{"formula": "Ti₄CSb₂P", "sg": "P-3m1", "xc": "r²SCAN", "cell parameter a [Å]": 3.412, "lattice parameter c [Å]": 13.03}
{"formula": "Hf₃Zr₂S₄Se₆", "case": "substitutional Sb on the Hf site (Sb_Hf) (next to 6 Se) in a sheet, sublattice concentration 1/6", "xc": "HSE06", "remark": "doubtful: it includes the strain energy of another functional's geometry", "substitutional energy [eV]": 4.5}
{"formula": "MgS (magnesium sulfide)", "sg": "F-43m", "xc": "GGA-PBEsol", "incompressibility [GPa]": 58, "lab value": "MgS (Fm-3m): bulk modulus = 78.9 GPa"}
{"formula": "Hf₃Co₂Au₃ intermetallic", "sg": "P-62m", "case": "substitutional Pt on the Au site (Pt_Au), sublattice concentration 1/9", "xc": "GGA-PBEsol", "substitutional energy [eV]": -0.8}
{"formula": "Al₄NP₃ (11-20)", "sg": "R3m", "case": "5.5 Å thick", "xc": "HSE06", "CBM depth below vacuum [eV]": 4.6}
{"formula": "GaAlNSb", "sg": "Cc", "case": "substitutional O on the N site (O_N), sublattice concentration 1/8", "xc": "r2SCAN+D4", "calculated gap between the highest occupied and lowest unoccupied levels [eV]": 0.000}
{"formula": "Li2CuSn2", "sg": "I41/amd", "case": "(001) surface, 9.6 Å film", "xc": "r²SCAN", "work function Φ [eV]": 3.9}
{"formula": "Mn₄GeS₈", "sg": "R-3m", "xc": "HSE06", "density of states N(E) averaged over approximately EF ± 0.4 eV [states/eV per atom]": 0.239, "spin polarisation in the vicinity of the Fermi level [%]": 94.18, "maximum spin magnetic moment on a single atom [Bohr magnetons]": 4.325}
{"formula": "Mg₄In₂AsPN₈", "sg": "Pm", "xc": "MS-B86bl", "remark": "doubtful", "directionally averaged hole effective mass (harmonic mean) [m₀]": 1.534}
{"formula": "CuSbS (010)", "sg": "Pnma", "case": "5.9 Å thick", "xc": "HSE06", "calculated bandgap [eV]": 1.2}
{"formula": "CoAgAl₂ intermetallic", "sg": "Fm-3m", "case": "neutral Ag monovacancy (V_Ag), 32-site supercell, all Δμ = 0 relative to the elemental phases", "xc": "PET-OMat-S (machine-learned potential)", "defect formation energy [eV]": -0.5}
{"formula": "Sr₂Ca₂SiGe", "sg": "Imma", "xc": "LDA", "remark": "doubtful: it includes the strain energy of another functional's geometry", "energy relative to the composition-weighted average of SrCaGe and SrCaSi in their P4/nmm forms [meV per atom]": 0.107}
{"formula": "CdSe (cadmium selenide)", "sg": "Pmmn", "case": "(100) slab, 6.5 Å thick", "xc": "HISS", "calculated direct band gap [eV]": 2.648, "lab value": "bulk CdSe (hexagonal, P63mc): band gap = 1.74 eV"}
{"formula": "Ba₂Se₃S", "sg": "P1", "case": "substitutional N on the S site (N_S), dopant: N, 25%", "xc": "mBJ", "cell spin magnetic moment [Bohr magnetons]": 1, "maximum spin magnetic moment on a single atom [Bohr magnetons]": 0.555}
{"formula": "Pd₅Au intermetallic", "sg": "C2/m", "case": "(010) slab, 16.6 Å thick", "xc": "HSE12s", "remark": "doubtful", "density of states N(E) averaged over approximately EF ± 0.2 eV [states/eV per atom]": 1.251}
{"formula": "YScMn₂CSi₂ (010)", "sg": "Cm", "case": "5.5 Å thick", "xc": "r2SCAN+rVV10", "net magnetic moment μ [μB per atom]": 0.8}